Computed values

r2SCAN predicts that NaYbP2S6 (P-1) has a net moment of 0.1 μB per atom.
r2SCAN predicts that Mn4CoRu (Cmmm) has a net moment of 0.1 μB per atom.
r2SCAN+U predicts that HfVO4 (I41md) has a net moment of 0.2 μB per atom.
r2SCAN gives Na2FeNiAs2 (P-4m2) a net moment of 0.0 μB per atom.
r2SCAN predicts that Fe2Co8Ni (C2/m) has a net moment of 1.9 μB per atom.
r2SCAN gives MnRu5Ir6 (Cmmm) a net moment of 0.0 μB per atom.
r2SCAN predicts that FeZr4S8 (C2/m) has a net moment of 0.0 μB per atom.
r2SCAN predicts that MgNi2RhC (P4/mmm) has a net moment of 0.0 μB per atom.
r2SCAN+U predicts that Li3Co4O8 (R-3m) has a net moment of 0.0 μB per atom.
r2SCAN predicts that La4UN5 (I4) has a net moment of 0.0 μB per atom.
r2SCAN predicts that LaCoP (I41md) has a net moment of 0.3 μB per atom.
r2SCAN gives NaSr2PuO6 (P21/c) a net moment of 0.1 μB per atom.
r2SCAN+U gives cubic Cu3B7O13Cl boracite a net moment of 0.0 μB per atom.
r2SCAN predicts that La3IrIn (Cm) has a net moment of 0.0 μB per atom.
r2SCAN predicts that Sr2EuReO6 (P21/c) has a net moment of 0.8 μB per atom.
r2SCAN+rVV10 predicts that CuInCrTe3 (P21/m) has a net moment of 0.0 μB per atom.
r2SCAN gives Sr11Os4O24 (I41/a) a net moment of 0.0 μB per atom.
r2SCAN+rVV10 gives YbSe4Br6 (P-1) a net moment of 0.0 μB per atom.
r2SCAN predicts that CaNbF6 (C2/m) has a net moment of 0.1 μB per atom.
r2SCAN+rVV10 predicts that K3FeS3 (P21/c) has a net moment of 0.0 μB per atom.
r2SCAN+rVV10 predicts that Ba2CrS3 (Pnma) has a net moment of 0.0 μB per atom.
r2SCAN gives Li2YbSnO4 (Imm2) a net moment of 0.0 μB per atom.
r2SCAN predicts that V2CoPd9 (P4/mmm) has a net moment of 0.0 μB per atom.
r2SCAN predicts that NbCo2Ni (R-3m) has a net moment of 0.2 μB per atom.